Computed values

Ag1 Cu3 O2 (R-3m, rhombohedral), (0001)-oriented surface, 6.2 Å film / DFT (LDA) / ionisation energy: 5.98 eV
wurtzite gallium monoarsenide (P63mc, hexagonal), (11-20)-oriented surface, 6.0 Å film / DFT-HSE06 / ionisation energy: 5.73 eV [lab value: GaAs (F-43m): ionisation energy 5.47 eV (vacuum-cleaved surface)]
Pt1 Se4 Sn1 (P21/m, monoclinic), freestanding sheet, 2 layers / HSE06@PBE / ionisation energy: 5.95 eV
B2 Ba2 Ca1 O6 (C2/m, monoclinic), (100)-oriented surface, 8.4 Å film / HSE06@PBE / ionisation energy: 5.44 eV
Al1 In1 O3 (C2/m, monoclinic), (100)-oriented surface, 6.3 Å film / DFT-PBEsol / ionisation energy: 6.80 eV
sodium metaniobate (R3c, rhombohedral), (11-20)-oriented surface, 11.0 Å film / DFT (LDA) / ionisation energy: 6.67 eV
zinc-blende boron monophosphide, (110)-oriented surface, 16.0 Å film / DFT-HSE06 / ionisation energy: 5.94 eV
As2Sb2SeTe5 (Pm), sheet, 1 layer / PBEsol+D3(BJ) (remark: doubtful) / ionisation energy: 4.72 eV